monoclinic hafnium oxide, Ti dopant on a Hf site (TiHf), most favourable atomic arrangement for each defect charge / DD-r2SCAN (remark: the supercell may bias an open shell's anisotropy; not checked against measurements) / lowest principal value of the elastic dipole (positive if it expands the crystal) (charge +1, Fermi level at the valence band top): -11.8 eV / middle principal value of the elastic dipole (positive if it expands the crystal) (charge +1, Fermi level at the valence band top): -6.1 eV / highest principal value of the elastic dipole (positive if it expands the crystal) (charge +1, Fermi level at the valence band top): -4.3 eV
β-silicon nitride (space group P63/m), Au interstitial defect (Au_i), most favourable atomic arrangement for each defect charge / DD-r2SCAN (remark: not checked against measurements) / lowest principal value of the elastic dipole (positive if it expands the crystal) (charge -1, Fermi level at the valence band top): 7.1 eV / middle principal value of the elastic dipole (positive if it expands the crystal) (charge -1, Fermi level at the valence band top): 9.8 eV / highest principal value of the elastic dipole (positive if it expands the crystal) (charge -1, Fermi level at the valence band top): 9.8 eV
4H-SiC (space group P63mc), B on C's site next to a vacancy of C, in the lowest form on its migration path / PBEsol (remark: a rival form or path lies close; not checked against measurements) / lowest principal value of the elastic dipole (positive if it expands the crystal) (charge -1, Fermi level at the valence band top): -10.1 eV / middle principal value of the elastic dipole (positive if it expands the crystal) (charge -1, Fermi level at the valence band top): -0.3 eV / highest principal value of the elastic dipole (positive if it expands the crystal) (charge -1, Fermi level at the valence band top): 18.9 eV
bixbyite indium oxide (space group Ia-3), Mn interstitial defect (Mn_i), in the lowest-energy configuration along its migration path / PBEsol (remark: depends on the cell's size; a rival form or path lies close; the supercell may bias an open shell's anisotropy; not checked against measurements) / lowest principal value of the elastic dipole (positive if it expands the crystal) (charge +3, Fermi level at the valence band top): 6.7 eV / middle principal value of the elastic dipole (positive if it expands the crystal) (charge +3, Fermi level at the valence band top): 13.8 eV / highest principal value of the elastic dipole (positive if it expands the crystal) (charge +3, Fermi level at the valence band top): 18.7 eV
alpha-Ti (space group P63/mmc), Ga on Ti's site next to a vacancy of Ti, in the lowest form on its migration path / PBEsol (remark: a rival form or path lies close; this method missed its lab check) / lowest principal value of the elastic dipole (positive if it expands the crystal): -9.4 eV / middle principal value of the elastic dipole (positive if it expands the crystal): -7.0 eV / highest principal value of the elastic dipole (positive if it expands the crystal): -5.9 eV
theta-alumina, vacancy–N defect pair (VAl–NO), most favourable atomic arrangement for each defect charge / r2SCAN (remark: the supercell may bias an open shell's anisotropy; not checked against measurements) / lowest principal value of the elastic dipole (positive if it expands the crystal) (charge 0): -3.5 eV / middle principal value of the elastic dipole (positive if it expands the crystal) (charge 0): -3.4 eV / highest principal value of the elastic dipole (positive if it expands the crystal) (charge 0): 18.0 eV
α-quartz silica (space group P3221), Ir dopant on a Si site (IrSi), most favourable atomic arrangement for each defect charge / r2SCAN (remark: not checked against measurements) / lowest principal value of the elastic dipole (positive if it expands the crystal) (charge +1, Fermi level at the valence band top): -4.1 eV / middle principal value of the elastic dipole (positive if it expands the crystal) (charge +1, Fermi level at the valence band top): 1.8 eV / highest principal value of the elastic dipole (positive if it expands the crystal) (charge +1, Fermi level at the valence band top): 4.2 eV
rutile tin dioxide, vacancy–vacancy defect pair (VO–VO), most favourable atomic arrangement for each defect charge / r2SCAN (remark: not checked against measurements) / lowest principal value of the elastic dipole (positive if it expands the crystal) (charge +2, Fermi level at the valence band top): -5.5 eV / middle principal value of the elastic dipole (positive if it expands the crystal) (charge +2, Fermi level at the valence band top): -1.1 eV / highest principal value of the elastic dipole (positive if it expands the crystal) (charge +2, Fermi level at the valence band top): 9.9 eV
AlN (aluminum nitride), Ge dopant on an Al site (GeAl), most favourable atomic arrangement for each defect charge / r2SCAN (remark: not checked against measurements) / lowest principal value of the elastic dipole (positive if it expands the crystal) (charge -1, Fermi level at the valence band top): 11.7 eV / middle principal value of the elastic dipole (positive if it expands the crystal) (charge -1, Fermi level at the valence band top): 11.7 eV / highest principal value of the elastic dipole (positive if it expands the crystal) (charge -1, Fermi level at the valence band top): 12.8 eV
Si (silicon), F–F defect pair (F_i–F_i), most favourable atomic arrangement for each defect charge / DD-r2SCAN (remark: the pair may not be bound) / lowest principal value of the elastic dipole (positive if it expands the crystal) (charge +2, Fermi level at the valence band top): 8.5 eV / middle principal value of the elastic dipole (positive if it expands the crystal) (charge +2, Fermi level at the valence band top): 15.9 eV / highest principal value of the elastic dipole (positive if it expands the crystal) (charge +2, Fermi level at the valence band top): 22.9 eV
GaN (gallium nitride), Pd dopant on a Ga site (PdGa), most favourable atomic arrangement for each defect charge / DD-r2SCAN (remark: not checked against measurements) / lowest principal value of the elastic dipole (positive if it expands the crystal) (charge -1, Fermi level at the valence band top): 6.7 eV / middle principal value of the elastic dipole (positive if it expands the crystal) (charge -1, Fermi level at the valence band top): 8.8 eV / highest principal value of the elastic dipole (positive if it expands the crystal) (charge -1, Fermi level at the valence band top): 10.9 eV
InGaZnO4 (IGZO) (space group P2/m), Al dopant on a Ga site (AlGa), cation-ordered phase, lowest-total-energy configuration at each defect charge / HSE06 (remark: not checked against measurements) / lowest principal value of the elastic dipole (positive if it expands the crystal) (charge 0): -4.2 eV / middle principal value of the elastic dipole (positive if it expands the crystal) (charge 0): -3.7 eV / highest principal value of the elastic dipole (positive if it expands the crystal) (charge 0): -3.5 eV